Sr2In3 (space group Fdd2) was studied in DFT (r2SCAN), where its shear modulus of elasticity equals 21.9 GPa, its Young's modulus (Y) equals 54.3 GPa, its Poisson's ratio σ equals 0.24, its ρ equals 5.39 g/cm³, its bulk modulus (K) equals 35.2 GPa and its universal elastic anisotropy index equals 0.47.

Within r2SCAN+rVV10, BrCeN (space group P4/nmm, tetragonal) is found to have a volume of 20.6 Å³/atom.

Within DFT (r2SCAN), CaRh2GaP (space group I4mm) is found to have a Drude plasma frequency of 4.23 eV, an rms Fermi velocity ⟨v_F²⟩^(1/2) of 6.58 ×10⁵ m/s, a resistivity–mean free path product (ρλ) of 18.4 ×10⁻¹⁶ Ω m², a plasma frequency along the direction where it is lowest of 3.81 eV, a max. plasma freq. of 4.97 eV and an electrical resistivity times electron mean free path (ρ·λ) for transport along the best axis of 15.1 ×10⁻¹⁶ Ω m².

Within DFT (r2SCAN), Al₂NbPt₈ (space group C2/m, monoclinic) is found to have an unscreened free-electron (Drude) plasma energy of 2.99 eV, a minimum unscreened plasma energy over polarizations of 2.46 eV, a percentage of solar radiation absorbed by an opaque slab of 40 %, a daylight transmittance of a 10 nm film of 13 %, a hyperbolic spectral bandwidth Δ(ħω) of 0.00 eV and an average imaginary part of the interband relative permittivity (800–2500 nm) of 42.

AuCaMg (space group I4/mmm, tetragonal) was studied in DFT (r2SCAN), where its Drude plasma frequency equals 4.76 eV, its rms Fermi velocity ⟨v_F²⟩^(1/2) equals 6.53 ×10⁵ m/s, its resistivity–mean free path product (ρλ) equals 15.6 ×10⁻¹⁶ Ω m², its plasma frequency along the direction where it is lowest equals 2.89 eV, its max. plasma freq. equals 5.46 eV and its electrical resistivity times electron mean free path (ρ·λ) for transport along the best axis equals 12.1 ×10⁻¹⁶ Ω m².

Within DFT (r2SCAN), HfTi2IrAu2Al3 (space group Amm2) is found to have an unscreened free-electron (Drude) plasma energy of 2.58 eV, a minimum unscreened plasma energy over polarizations of 1.96 eV, an energy of the lowest-lying plasmon of 15.60 eV, a plasmonic quality factor −ε1/ε2 at 633 nm of 0.01, a percentage of solar radiation absorbed by an opaque slab of 45 % and a daylight transmittance of a 10 nm film of 24 %.

Zr2BiP (space group P63/mmc) was studied in DFT (r2SCAN), where its absolute value of the nuclear quadrupole coupling constant of bismuth equals 165 MHz, its max. NQR freq. (Bi) equals 27.6 MHz, its Vzz at the P nucleus equals 0.31 ×10²¹ V/m² and its P-site field-gradient asymmetry parameter equals 0.00.

Ba₄Nb₄O₁₁ (space group Cmmm, orthorhombic) was studied in hybrid DFT (HSE06), where its calculated electronic band gap equals 0.00 eV.

CeCo2As2 (space group I4/mmm) was studied in DFT (r2SCAN), where its unscreened free-electron (Drude) plasma energy equals 2.96 eV, its energy of the lowest-lying plasmon equals 17.23 eV, its percentage of solar radiation absorbed by an opaque slab equals 47 %, its daylight transmittance of a 10 nm film equals 28 %, its hyperbolic spectral bandwidth Δ(ħω) equals 0.00 eV and its average imaginary part of the interband relative permittivity (800–2500 nm) equals 34.

Within r2SCAN+rVV10, VSeBr (space group C2/m) is found to have a net magnetization of 0.33 T.

Within DFT (r2SCAN), Sr2Ir2In3Sn (space group Cm) is found to have a volume of 24.3 Å³/atom.

CuMgPt₂ (space group Cmmm, orthorhombic) was studied in DFT (r2SCAN), where its Drude plasma frequency equals 6.45 eV, its rms Fermi velocity ⟨v_F²⟩^(1/2) equals 8.14 ×10⁵ m/s, its resistivity–mean free path product (ρλ) equals 9.96 ×10⁻¹⁶ Ω m², its plasma frequency along the direction where it is lowest equals 5.76 eV, its max. plasma freq. equals 6.93 eV and its electrical resistivity times electron mean free path (ρ·λ) for transport along the best axis equals 8.91 ×10⁻¹⁶ Ω m².

Within DFT (r2SCAN), F₅TlZn₂ (space group Cmcm, orthorhombic) is found to have a m*_DOS (electrons) of 1.3 mₑ, a 300 K effective density of conduction-band states NC of 3.5e+19 cm^-3, an E_CB2 − E_CB1 of 0.59 eV, an effective mass of a hole (m*h) of 3.0 mₑ, a DOS effective mass m*_DOS (holes) of 6.3 mₑ and a hole effective density of states (Nv) at 300 K of 4e+20 cm^-3.

Within r2SCAN+rVV10, Na3Sr2EuBiP2 (space group Amm2) is found to have a Eu 5d orbital occupancy per atom of 1.4, a Eu 4f orbital occupancy per atom of 7.0, a Eu 4f-band center vs. VBM (occupied states) of -0.17 eV, a Bi 6s orbital occupancy per atom of 1.7, a Bi 6s-band center vs. VBM (occupied states) of -10.92 eV and a Bi 6p orbital occupancy per atom of 4.6.

Within DFT (r2SCAN), Fe4CoGa2 (space group R-3m) is found to have a resistivity × MFP, worst axis of 11.5 ×10⁻¹⁶ Ω m² and a degree of spin polarization of the current of 74 %.

Within DFT (r2SCAN), Ga₄Ge₃MgSr₂ (space group P-4m2, tetragonal) (remark: elastically unstable) is found to have a ρ of 5.16 g/cm³.

ClCs₄F₂H (space group P2/m, monoclinic) was studied in r2SCAN+rVV10, where its electron m* (∥ b) equals 0.66 mₑ, its me* (2° from c*) equals 0.74 mₑ and its effective electron mass at 2° to the a direction equals 0.96 mₑ.

O₅PTc (space group C2/c, monoclinic) was studied in DFT (r2SCAN), where its splitting between the top valence band and the next same-spin band equals 0.00 eV.

Within DFT (r2SCAN), AgAuBaGe₂ (space group I-4m2, tetragonal) is found to have a distance between nearest germanium atoms of 2.57 Å, a NN Ag–Ge separation of 2.69 Å, a NN Au–Ge separation of 2.69 Å and a NN Ba–Ge separation of 3.52 Å.

Within r2SCAN+U+rVV10, KCuMnCl6 (space group C2) is found to have an electron m* (∥ b) of 4.0 mₑ, an electron effective mass along a direction 16° from [101] of 6.2 mₑ and an electron effective mass along a direction 16° from [10−1] of 22 mₑ.

Within DFT (r2SCAN), Al₃Au₇ (space group P6₃mc, hexagonal) is found to have a L* of 84, a redness (a*) of 1, a CIELAB yellow-blue coordinate b* of 0.00 and a colour coordinate C* (CIELAB) of 1.

LuCr2Si2 (space group I4/mmm) was studied in DFT (r2SCAN), where its interband contribution to ε2 at 3 eV equals 19 and its interband contribution to ε2 at 5 eV equals 7.4.

KTl2GaCl6 (space group P-3m1) was studied in r2SCAN+rVV10, where its energy above hull (E_hull) equals 65 meV atom⁻¹, its atomisation energy per atom equals 3.15 eV atom⁻¹, its ρ equals 3.86 g/cm³ and its formation enthalpy with spin-orbit coupling equals -1.457 eV atom⁻¹.

Within DFT (r2SCAN), Ba₃Rh₂Sn₃ (space group Cmcm, orthorhombic) is found to have a volume of 30.2 Å³/atom.